* Ca2Pt2Hg (Immm, no. 71): r²SCAN volume 22.3 Å³ per atom
* β-germanium nitride: r²SCAN volume 12.4 Å³ per atom
* ordered Si1.5Ge0.5C3 (Cm, no. 8), +2.4% uniaxial strain along [100]: GGA-PBEsol volume 10.0 Å³ per atom
* YSc2ZnN (P4/mmm, no. 123): r²SCAN volume 18.5 Å³ per atom